First-principles data

HfO₂ (polar orthorhombic, No. 29) doped with Y and Ta on 6.25% and 6.25% of the cation sites respectively, zero stress, single Hf₂₈Y₂Ta₂O₆₄ SQS cell, homogeneous polarization switching with polar and spacer layers interchanged by LDA (remark: not checked against measurements) → energy of the reversed state relative to the start, with the dopants left in place -1.6 meV per formula unit, spontaneous polarization (half the charge switched along c) 56.4 μC/cm²
La,Ti-codoped polar orthorhombic (Pca2_1) ZrO₂ with La on 12.5% and Ti on 6.25% of the cation sites and compensating vacancies on 3.12% of the O sites, zero stress, one Zr₂₆La₄Ti₂O₆₂ special quasirandom structure (SQS) by HSE06 on r²SCAN+rVV10 geometries (remark: not checked against measurements; the polar phase is strongly distorted) → calculated band gap (counting any defect levels) 4.50 eV
gaseous BOCl, name: chlorooxoboron by ωB97X-D3(BJ) → harmonic wavenumber (mode 1 of 4 in ascending order) 423 cm-1, harmonic wavenumber (mode 2 of 4 in ascending order) 425 cm-1, harmonic wavenumber (mode 3 of 4 in ascending order) 698 cm-1, harmonic wavenumber (mode 4 of 4 in ascending order) 2045 cm-1
elemental silicon (Fd3̄m, cubic), ordered alloy with Ga substituting for 1 of 16 Si atoms, neutral Si₁₅Ga supercell, space group F4̄3m, (111)[112̄] shear, all other stress components relaxed by r²SCAN → strain normal to the plane (at 1.4% shear strain) 0.0 %, strain normal to the plane (at 3.5% shear strain) -0.1 %, strain normal to the plane (at 7% shear strain) -0.2 %, strain normal to the plane (at 10.5% shear strain) -0.2 %, strain normal to the plane (at 14% shear strain) -0.2 %, strain normal to the plane (at 17.5% shear strain) -0.2 %